Q: What does r2SCAN meta-GGA give for the F-doped Σ19 (116)[1-10] symmetric tilt grain boundary of bcc Mo (solute coverage of 1.63 nm⁻²) (remark: this method missed its lab check)?
A: The minimum segregation energy over all sites, relative to the most stable bulk Mo site (negative if bound) is -3.15 eV.